Simulation summary

rev-vdW-DF2 predicts that pseudomorphic V/Cu(100) (remark: the same calculation in r2SCAN+rVV10 missed its lab check on wetting) has a formation energy per atom of monolayer 1 relative to the unstrained bulk metal (negative = wetting) of 0.78 eV, a layer 2 addition energy per atom, relative to the equilibrium bulk metal of -0.23 eV, a layer 3 addition energy per atom, relative to the equilibrium bulk metal of 0.15 eV, a first-monolayer wetting energy per unit area relative to the bulk metal (negative = wetting) of 1.92 J/m^2 and an energy per atom for the first ML to go subsurface, under the outermost substrate layer of -0.48 eV.